Simulation summary

PBEsol+D3 predicts that InCuCdMgSe$_4$ (Cm) (remark: doubtful: it includes the strain energy of another functional's geometry) has an energy of mixing from Mg2CuInSe4 and Cd2CuInSe4 in the Cm structure of 0.596 meV/atom.